HISS run on TiPd2Cd intermetallic (space group P4/mmm) finished: density of states within about 0.2 eV of the Fermi level = 0.475 states/eV per atom, mean Fermi velocity = 5.293 10⁵ m/s
MS1 run on BaAgGe3 (barium silver germanide) (space group I4mm) finished: density of states within about 0.2 eV of the Fermi level = 0.226 states/eV per atom
LDA (VWN) run on NbRh5 (space group Cmmm), -2.4% biaxial strain in the (001) plane finished: density of states within about 0.2 eV of the Fermi level = 0.820 states/eV per atom
HSE06 run on LaTaNbIr2 intermetallic (space group I-4m2) finished: density of states within about 0.2 eV of the Fermi level = 0.540 states/eV per atom, shear modulus (Hill average) = 60.46 GPa, Young's modulus (Hill average) = 161.3 GPa, elastic constant C11 = 270.6 GPa, elastic constant C12 = 131.9 GPa, elastic constant C13 = 117.8 GPa